Simulation summary

wurtzite Al0.75Sc0.25N with Mg on 8.33% of the cation sites and Hf on 8.33% of the cation sites, stress-free, one quasi-random Al28Sc12Hf4Mg4N48 cell, single domain; r2SCAN+rVV10 (remark: this method missed its lab check); piezoelectric constant d33: 29.3 pm/V; piezoelectric constant d31: -10.5 pm/V; piezoelectric constant d15: -2.5 pm/V; piezoelectric constant d33,f of a clamped film (along c): 14.41 pm/V
gas-phase reaction SnMe3(NiPr2) → SnMe3(NHiPr) + propene; transition-state theory on ωB97M(2)//PBE0-D3(BJ) (remark: not checked against measurements); log10 of the high-pressure rate constant in s⁻¹ (200 °C): -15.3; log10 of the high-pressure rate constant in s⁻¹ (300 °C): -10.4; log10 of the high-pressure rate constant in s⁻¹ (400 °C): -6.8
OH-terminated m-HfO2(-111) (terminal OH: 2.3 nm⁻², bridging OH: 2.3 nm⁻²), Si atom (in C3H9Si; bonded to 3 C, and to O of the surface) of reacted SiMe3Cl (split into C3H9Si (on O) and Cl (on Hf)), θ = 0.76 nm⁻²; HSE06 ΔSCF on r2SCAN+rVV10 geometries (remark: not checked against measurements; other products may be lower); core-level Si 2p3/2 binding-energy shift (relative to Si bonded to 3 C and Cl in gaseous SiMe3Cl): -0.64 eV
tetragonal TiAlN2 (space group I41/amd), Al-site Li, alloy with ordered site occupancies; RPBE on r2SCAN geometries (remark: not checked against measurements); solution energy (against bulk Li and bulk Al): -0.50 eV
monoclinic (P21/c) Hf0.5Zr0.5O2 with La on 6.25% of the cation sites and compensating vacancies on 1.56% of the O sites, clamped to the polar phase's (001) plane at -2% biaxial strain, in its own lowest orientation, one quasi-random Hf15Zr15La2O63 cell; r2SCAN+rVV10; volume per cation site: 34.10 Å³; mean in-plane stress (positive if tensile): -9.0 GPa
isolated neutral Zn–La diatomic system, unrestricted formalism, lowest electronic state obtained; scalar-relativistic Hartree-Fock (remark: unlike r2SCAN's); net number of unpaired spins (0.4 Å apart): 3; net number of unpaired spins (0.7 Å apart): 5; net number of unpaired spins (0.9 Å apart): 3; net number of unpaired spins (1.2 Å apart): 3; net number of unpaired spins (1.3 Å apart): 3; net number of unpaired spins (1.4 Å apart): 3
isolated neutral Sb–Tl diatomic system, lowest electronic state found, relative to the separated-atom limit; scalar-relativistic PBE0 (remark: not checked against measurements; lacks spin-orbit coupling, which matters here); interaction energy (1.2 Å apart): 145.4 eV; interaction energy (1.3 Å apart): 93.80 eV; interaction energy (1.4 Å apart): 60.89 eV; interaction energy (1.5 Å apart): 39.63 eV; interaction energy (1.6 Å apart): 25.73 eV; interaction energy (1.8 Å apart): 10.47 eV
ligand exchange between [Ge(OH)5]⁻ and H2O2 yielding [Ge(HO2)(OH)4]⁻ and H2O in aqueous solution, ligand, in any protonation state: peroxide; r2SCAN-D4/SMD//B3LYP-D4 with 12 explicit outer waters (remark: not checked against measurements, and ωB97M-V/SMD's mean absolute error on binding constants is 1.8 log units); log10 of the equilibrium constant at 25 °C: 2.3
hexagonal wurtzite ZnO, (0001) film, biaxial in-plane strain of 0%; r2SCAN (remark: not checked against measurements); longitudinal sound speed along c at open circuit: 6.48 km/s
magnesium oxide (MgO), O-site F, charge state +1, free-carrier scattering neglected; r2SCAN + T-matrix and Boltzmann transport (remark: this method missed its lab check on dopants that give free carriers; the defect's scattering is probably a little low); threshold defect concentration (lowering the lattice thermal conductivity at 300 K by 10%): 1.2e+20 cm⁻³
bare TiN(100), inhibitor layer of acetic acid (bound by AcOH → C2H3O2* + ½ H2), 1.78 nm² cell; RPBE//r2SCAN+rVV10 (remark: r2SCAN+rVV10 missed its lab check on layers' densities and losses); reaction energy per added molecule (from 0 to 0.6 per nm²): -1.50 eV; reaction energy per added molecule (from 0.6 to 1.1 per nm²): -1.46 eV; reaction energy per added molecule (from 1.1 to 1.7 per nm²): -1.40 eV; reaction energy per added molecule (from 1.7 to 2.2 per nm²): -1.40 eV; reaction energy per added molecule (from 2.2 to 3.4 per nm²): -1.31 eV; reaction energy per added molecule (from 3.4 to 3.9 per nm²): -1.36 eV
antipolar orthorhombic Pbca ZrO2 with a scandium cation fraction of 6.25% and a compensating oxygen-vacancy concentration of 1.56% of O sites, -2% biaxial strain relative to the polar phase's (001) plane, lowest-energy orientation for this phase, one Zr30Sc2O63 SQS cell; r2SCAN+rVV10 (remark: not checked against measurements); computed band gap (counting any defect levels): 3.9 eV
dissociation of adsorbed SiH2Br2 into SiHBr2* and H* on Si-terminated t-MoSi2(112) (tetragonal); rev-vdW-DF2 (remark: this method missed its lab check); activation barrier from the adsorbed reactant: 0.39 eV; energy of the transition state relative to the gas-phase reactant: -0.09 eV
Si(110), with one H on each top Si atom, reaction Si-H* + SiHCl3 → Si-SiHCl2* + HCl, 1.25 nm² cell; r2SCAN+rVV10 (remark: this method missed its lab check on barriers); activation barrier (from the adsorbed state): 2.50 eV; transition-state energy (relative to the separated reactants): 2.21 eV
tetragonal (P42/nmc) Hf0.5Zr0.5O2 with Ga on 6.25% of the cation sites and compensating vacancies on 1.56% of the O sites, stress-free, one quasi-random Hf15Zr15Ga2O63 cell; r2SCAN+rVV10 (remark: not checked against measurements); mean optical permittivity: 4.87
amorphous InGaZnO_x (In/Ga/Zn molar ratio 3/2/1), O atom (bonded to 2 In, 1 Ga and 1 Zn; to 2 Ga and 1 Zn without the defect; 3.14 Å from the defect) at an O vacancy (charge +2; the missing O was bonded to 2 In and 2 Ga; nearest metals In at 2.2 Å, Ga at 2.2 Å, Ga at 2.3 Å, In at 2.4 Å and In at 3.0 Å); r2SCAN (remark: not checked against measurements; a learned potential made the glass; includes a lasting rearrangement of the glass; without the cell's charged background, about 0.2 eV higher per unit of positive charge; with the core hole its sign may differ); initial-state O 1s binding-energy shift (relative to its element's mean in the defect-free film): 0.22 eV; initial-state O 1s binding-energy shift (relative to the same atom without the defect): 0.60 eV
an adlayer of CN on Al/Co-terminated CoAl(110), 0.91 nm² cell; RPBE//rev-vdW-DF2 (remark: not checked against measurements; may be far too high, as forms that rebuild the surface were set aside); mean formation energy per adsorbate (12.1 per nm², against CH4(g), NH3(g) and H2(g)): 3.67 eV
bare Ir(111), C atom (bonded to 3 H and O) of intact adsorbed SiMe3(OMe), coverage 0.98 per nm²; r2SCAN+rVV10; shortest bond length C-H: 1.09 Å; longest bond length C-H: 1.10 Å; bond length C-O: 1.43 Å; height above the adsorbate-free surface's top heavy atom: 2.9 Å
a-InGaZnO4, O atom (bonded to 1 In and 2 Zn; 3.48 Å from the defect) at an O vacancy (charge 0; the missing O was bonded to 1 In and 3 Zn; nearest metals In at 1.6 Å, Zn at 1.8 Å, Zn at 2.2 Å, Zn at 2.6 Å and In at 3.2 Å); LAK on r2SCAN geometries (remark: such values missed their lab check; a learned potential made the glass); quadrupole coupling C_Q of ¹⁷O: 2.28 MHz
α-aluminum oxide (space group R-3c), Ta at an interstitial site; DD-RSH-CAM (remark: a lower state may be missing; the guest may have taken a host atom's site; a further charge may be stable; this method missed its lab check); highest stable charge: 5 e
the reaction Ru(CH2CHCHCH2)(PhEt)* → Ru(CH2CHCHCH2)* + PhEt* on Ru(0001) precovered with 7.5 NH per nm², 1.59 nm² cell, PhEt: ethylbenzene; harmonic transition-state theory on RPBE//rev-vdW-DF2 (remark: the saddle is mainly another motion than the bond's breaking; may be too fast, as any rise to the separated fragments isn't counted; the reactant is unbound in this method, so this means little); log10 of the forward rate constant in s⁻¹ (200 °C): 8.0; log10 of the forward rate constant in s⁻¹ (300 °C): 9.0; log10 of the forward rate constant in s⁻¹ (400 °C): 9.7
Sb adatom on a freestanding 1T-phase PtS2 monolayer; rev-vdW-DF2 (remark: not checked against measurements); binding energy of the free neutral atom to the sheet (positive if bound): 1.33 eV
the reaction 2 Ru(chd)(CO)3(g) + Si3H8(g) → Ru2Si3(s) + 2 C6H6(g) + 6 CO(g) + 6 H2(g), chd: 1,3-cyclohexadiene; ωB97M-V with measured sublimation enthalpies and rev-vdW-DF2's formation energy of the solid (remark: this method missed its lab check); reaction enthalpy at 298 K: -1.72 eV
H-terminated Ge(001)-(2×1) under −3.0% in-plane strain, reaction H* + H* → H2(g) (recombinative desorption; both atoms leave one Ge atom) with both atoms from the first of two neighbouring top atoms that aren't dimerised (GeH-H and GeH-H), 2.41 nm² surface cell; RPBE//r2SCAN+rVV10 (remark: not checked against measurements; includes a rearrangement after desorption); desorption energy of the gaseous product: -0.47 eV